Computed values

We ran HSE06 on r2SCAN geometries on an H atom (of a hydroxyl; nearest O at 1.001 and 1.74 Å; its O has Ga at 1.88 Å (which has 4 O), In at 2.24 Å (6 O), Zn at 2.25 Å (5 O)) at interstitial H (charge +1; as a hydroxyl; nearest metals Ga at 2.3 Å, Ga at 2.7 Å, Zn at 2.7 Å, In at 2.8 Å and Zn at 3.0 Å) in InGaZnO$_4$ (amorphous, quench rate = 270 K/ps) (remark: such values missed their lab check, which had only other elements; a learned potential made the glass) and found that its C_Q (e²qQ/h) of ²H is 0.195 MHz and its quadrupolar asymmetry parameter η$_Q$ is 0.10.